Calculated properties

| compound | symmetry | theory | result |
|---|---|---|---|
| rhombohedral WNb2Mo3Co7 | R3m | PBEsol | net magnetic moment μ 0.13 μB/atom |
| rhombohedral Al4C2Ge | R3m | PET-MAD-S 1.6 (machine-learned potential) | C11 191.7 GPa; C12 70.36 GPa; C13 58.56 GPa; C33 174.3 GPa; C44 -5.75 GPa |